Mn on the Sc site at the Σ3 (112)[1-10] symmetric tilt GB in L1_2 Al3Sc, 1.22 solute atoms/nm² / PBEsol + Landauer transport (remark: the same calculation in r2SCAN missed its lab check on pure metals' clean boundaries; what a magnetic solute adds depends strongly on the functional; may not be converged) / specific resistance of the spin-up channel: 3.83 fΩ m² / spin-down specific resistance: 3.67 fΩ m²
hcp Ru (20-21)[1-210] symmetrical tilt grain boundary containing Mn, Ru-site substitution, solute areal density 1.39 nm⁻² / r2SCAN + Landauer transport (remark: this method missed its lab check on pure metals' clean boundaries; what a magnetic solute adds depends strongly on the functional; may not be converged) / specific resistance of the spin-up channel: 1.05 fΩ m² / spin-down specific resistance: 1.13 fΩ m²
Σ7 (321) symmetric tilt boundary about [-111] in CsCl-type NiAl with manganese in place of nickel, 3.26 solute atoms/nm² / LDA + Landauer transport (remark: the same calculation in r2SCAN missed its lab check on pure metals' clean boundaries; the functionals differ widely on the added resistance; what a magnetic solute adds depends strongly on the functional; may not be converged) / specific resistance of the spin-up channel: 1.33 fΩ m² / spin-down specific resistance: 2.04 fΩ m²